First-principles data

With SCAN, we obtain for L12 Ni3Pt (Pm-3m) a net moment of 0.74 μB/atom. In experiments on Ni3Pt (Pm-3m), the saturation moment per atom is 0.415 μB (Cu3Au type, 0 K, ordered state). With LDA (VWN), we obtain for a freestanding sheet of Ce2TeI2 (2L, parallel orientation, I eclipsing I) a net moment of 0.45 μB/atom. Calculations on Li3PSe2S2 (P-42m) (2/2 superlattice) with HSE06@PBE yield a calculated band gap of 2.88 eV. Calculations on AlInMnNi (P4mm) (1/1 superlattice) with r2SCAN yield a calculated band gap of 0.00 eV.